rev-vdW-DF2 run on a-SiO2 terminated by OH at an areal density of 4.1 nm⁻², band of the C-H stretch of CH2 bonded to C and N (the lower in wavenumber of 2 such; one mode per cell) at the reacting site after the step O-H* + O-Hf(NEtMe)3* → (O)2Hf(NEtMe)2* + HNEtMe (earlier: Hf(NEtMe)4 binds at O-H and loses NEtMe as HNEtMe), 1.5 nm² cell (remark: such values missed their lab check in r2SCAN+rVV10; one small patch, and a learned potential made the glass; the product may have lower forms) finished: ν̃_harm = 2870 1/cm
rev-vdW-DF2 run on Si(001)-2×1 with adsorbed H on all spectator sites, band of the rock of SbH2 bonded to Ge (one mode per cell) at the reacting site after the step SbH3(g) → SbH2* + H* (at the two atoms of one dimer (bare Ge and bare Ge)), 2.4 nm² cell (remark: the product may have lower forms) finished: ν̃_harm = 491 1/cm